MoSeS [P-3m1], P dopant on a S site (PS) | the study of a defect (r2SCAN+rVV10, along one configuration coordinate) | room-temperature spectral width of the acceptor emission 0.13 eV
Na4Ni5O10 (sodium nickel oxide) [P-1] | r2SCAN+U | ρ 4.70 g/cc | energy relative to the most stable decomposition products 0 meV/atom
Mn5B3 (manganese boride) [I4/mcm] | r2SCAN | highest magnetic moment on any atom 2.22 μB | net magnetization 1.38 T | absolute spin polarisation at the Fermi level 35 % | FM stabilisation energy against the most favourable competing order 59 meV per magnetic atom
Sc2Se2S [C2/m], interstitial Cd (Cd_i) | a hydrogen-like model (on r2SCAN's band mass) (remark: a hydrogen-like estimate) | donor level below the CBM 0.01 eV | ionisation energy of the defect's deepest level with respect to the closer band edge 0.05 eV
Li4F3 (lithium fluoride) [R-3m], (01-18) face | r2SCAN+D4 | surface energy per unit area 0.39 J/m2
Y4AsS3 [I4/mmm] | r2SCAN (remark: 100% if the elements aren't told apart) | percentage area of the main crystallographic form in the equilibrium habit 66 %
GdPd3As2 (gadolinium palladium arsenide) [C2/m] | r2SCAN (remark: the magnetic order is undecided) | net magnetic moment μ 0.00 μB per atom
YZrO3 (yttrium zirconium oxide) [C2], interstitial H (H_i) | the study of a defect in DD-RSH-CAM (with r2SCAN's lattice and size correction) | donor level below the CBM (DD-RSH-CAM) 0.50 eV | EA − E_VBM of the defect (DD-RSH-CAM) 1.02 eV | DD-RSH-CAM depth of the defect's deepest level from the nearer band edge 0.50 eV | DD-RSH-CAM defect formation energy of the +1 hydrogen interstitial at the valence band edge (relative to gaseous H2) -1.22 eV
Sc2InSe [P63/mmc] | r2SCAN+rVV10 | net magnetic moment μ 0.00 μB per atom
Ti3InB (titanium indium boride) [Pm-3m] | r2SCAN+rVV10 | ρ 5.59 g/cc | energy relative to the most stable decomposition products 24 meV/atom | E_coh 5.22 eV per atom | N(EF) 0.29 per eV per atom
CaCoO3 [Cmcm], double counting: following, kelvin: 600 | r2SCAN+DMFT at 600 K, paramagnetic | DMFT spectral gap in the paramagnetic state 0.0 eV | maximum single-axis long-lived local moment of the paramagnetic phase from DMFT 0.83 μB | highest DMFT-calculated instantaneous local moment along the quantization axis 1.51 μB
Gd2Ni2Al [Immm], element: H | r2SCAN+rVV10 | avg. E_bind per interstitial H atom 0.68 eV | volumetric strain ΔV/V0 due to filling with H 15.3 % | incorporated H content x (atoms/f.u.) 4
Ni3Ge2O9H4 [P31m] | r2SCAN+U+rVV10 | ρ 4.25 g/cc | energy relative to the most stable decomposition products 11 meV/atom
post-perovskite IrCaO3, neutral O vacancy defect (VO), O-rich | r2SCAN | formation energy E_f 3.53 eV
Li2FeTiO4 (lithium iron titanium oxide) [Cm] | r2SCAN+U | atomic volume 9.2 Å3/atom
NaNb2O4 (sodium niobium oxide) [Pbcm] | r2SCAN | G 49 GPa | elastic modulus 127 GPa